With r²SCAN+rVV10, we obtain for HTeY in P-6m2 ([0001] axis strained uniaxially by -1.2%) a strain-induced change in total energy of 1.266 meV atom⁻¹ and an axial stress under uniaxial loading (tensile positive) of -1.677 GPa.